Q: What does DFT-PBEsol give for the SnNi2Pu2 (100) surface [P4/mbm, tetragonal] (10.6 Å film) (remark: not the ground state)?
A: The net magnetic moment μ is 2.09 Bohr magnetons per atom.

Q: What does DFT (r2SCAN) give for an I-for-Te substitution in Ag3BaTe3 [R-3, rhombohedral] (1 in 12)?
A: The electronic density of states near the Fermi level (within about 0.4 eV) is 0.489 states/eV per atom.

Task: estimate the r2SCAN+rVV10 result for the Hf3Ca2O8 (100) surface [C2/m, monoclinic] (15.7 Å film) (remark: doubtful: it includes the strain energy of another functional's geometry).
Answer: surface energy per unit area 0.99 J/m2

Q: What does rev-vdW-DF2 give for Zn2AgMgSe4 [I-42m, tetragonal]?
A: The electronic density of states near the Fermi level (within about 0.4 eV) is 0.501 states/eV per atom.